1. MgZnF₄ [I4₁md]: DFT-LDA (remark: doubtful: it includes the strain energy of another functional's geometry) energy of mixing ΔE_mix (reference states: MgF₂ and ZnF₂, both in space group P42/mnm) 1.697 meV per atom